Simulation summary

Within HSE06, As incorporated on the Te sublattice in cubic CaTe₂ (Pa3̄) (1 in 16) is found to have a computed widest gap near the Fermi level of 1.210 eV, a computed gap between filled and empty levels of 0.835 eV, a net spin moment of the cell of 1 μB and a largest spin moment on one atom of 0.306 μB. Within LDA, an atomically thin sheet of 4H-CdI₂ (P6₃mc) (3 layers) is found to have an ionization energy of 6.37 eV. monoclinic OsFe₂NiB₄ (Pm) was studied in MS2 (remark: doubtful: it includes the strain energy of another functional's geometry), where its energy of mixing from OsFe3B4 and OsNi3B4 in the Pm structure equals -19.72 meV/atom. Within LDA, a (101̄1)-oriented rhombohedral As₃P surface (R3̄m) (10.8 Å film) is found to have a computed band gap of 0.00 eV. a (010)-oriented orthorhombic MgGeN₂ surface (Pna2₁) (6.6 Å film) was studied in PBE, where its ionization energy equals 5.40 eV. a (010)-oriented orthorhombic VW₃ surface (Cmmm) (4.4 Å film) was studied in r2SCAN, where its work function equals 4.69 eV. A neutral O vacancy (4-fold site) in tetragonal ordered Hf₀.₇₅Ti₀.₂₅O₂ (I4̄2m) (24-atom cell) was studied in PBEsol, where its largest shift of a host atom equals 0.215 Å. Within RPBE, a (111)-oriented L12 ZnPt₃ surface (Pm3̄m) (9.1 Å film) (remark: doubtful: it includes the strain energy of another functional's geometry) is found to have a surface energy of 1.15 J/m2. Within PBE+D3(BJ), hexagonal Hg₃AsSe₃SI (P6₃mc) is found to have a mean electron effective mass of 0.18 m_e. Within PBE, monoclinic In₃Al₃As₅Sb (Cm) is found to have a formation energy of -0.30 eV/atom. N incorporated on the O sublattice (next to 2 Ta) in tetragonal K₂TaSbO₆ (P4/mmm) (3.33% N) was studied in r2SCAN, where its net spin moment of the cell equals 1 μB and its largest spin moment on one atom equals 0.607 μB. Within LDA, a (001)-oriented cubic LiZn surface (Fd3̄m) (4.5 Å film) is found to have a surface energy of 1.01 J/m2. a (010)-oriented orthorhombic Hf₂TiC₃ surface (Immm) (9.0 Å film) was studied in PBEsol, where its computed band gap equals 0.00 eV. hexagonal BaSrH₃NO₆ (P6̄) was studied in r2SCAN, where its volume equals 12.2 Å³/atom. Within PBEsol, a neutral Y antisite on the Mg site (site 1 of 2) in Mg₂Y Laves phase (36-atom cell, Y-rich) is found to have a formation energy of 0.25 eV. a (001)-oriented tetragonal LiGaO₂ surface (I4₁/amd) (10.7 Å film) was studied in PBEsol, where its surface energy equals 1.15 J/m2.